Simulation summary

wurtzite boron arsenide(101̄0) slab, top layer BAs, then BAs, from the bulk band edges
functional: DFT-HSE06
ionization potential: 4.89 eV

zinc scandium oxide ZnSc₂O₄ (Fd3̄m), (111) face, top layer half a layer of Sc, then Zn, from the bulk band edges
functional: DFT-r2SCAN
ionization potential: 4.44 eV

C₁₄H₈N₂O₆U(012̄) slab (P1̄), top layer O, then H, from the bulk band edges
functional: r2SCAN+rVV10
ionization potential: 6.09 eV

cobalt monogermanide(001) slab (Pnma), top layer Ge, then Co
functional: DFT-r2SCAN
outer atoms move out from slab middle (Ge): -0.10 Å

lanthanum aluminum germanide (I4₁md), Zn at infinite dilution
functional: DFT-r2SCAN
remark: it replaces Al; with a chemical potential of -0.53 eV for the replaced atom
heat of solution from its element: -0.67 eV

manganese cobalt antimonide MnCoSb (Fm3̄m), (111) face, top layer Co, then 4 Sb
functional: DFT-r2SCAN
work function: 4.36 eV

strontium oxychloride(101̄0) slab (P6₃mc), top layer Cl, then 2 Cl
functional: r2SCAN+rVV10
outer atoms move out from slab middle (Cl): 0.03 Å

BN (F-43m), N vacancy
functional: DFT-HSE06
remark: further charges may be stable
transition level above valence band (+3/+2): 0.49 eV
transition level below conduction band (+3/+2): 5.30 eV
transition level above valence band (+2/+1): 0.63 eV
transition level below conduction band (+2/+1): 5.16 eV
transition level above valence band (+1/-3): 4.55 eV
transition level below conduction band (+1/-3): 1.25 eV

antimony(III) selenide(201̄) slab (C2/m), top layer Se, then Sb
functional: r2SCAN+rVV10
tensile surface stress averaged over directions: 0.0 N/m

sapphire (aluminium oxide), missing aluminum atom complexed with hydrogen at an interstitial site
functional: DFT-HSE06
remark: the host may rearrange around v_Al–H_i(-4); v_Al–H_i(-4) may not be converged
transition level above valence band (-2/-4): 7.22 eV
transition level below conduction band (-2/-4): 0.89 eV

strontium indium germanide Sr₅InGe₂ (I4/mcm), (112) face, top layer 2 Sr, then Sr and, on the other side, top layer Sr, then 2 Sr
functional: DFT-r2SCAN
mean surface energy: 0.61 J/m²
mean tensile surface stress averaged over directions: 0.6 N/m

Sr₃Al₃Ge₂SbO₁₄ (P321), tungsten atom occupying an antimony lattice site
functional: DFT-HSE06
transition level above valence band (+1/0): 3.84 eV
transition level below conduction band (+1/0): 1.63 eV
transition level above valence band (0/-1): 4.92 eV
transition level below conduction band (0/-1): 0.54 eV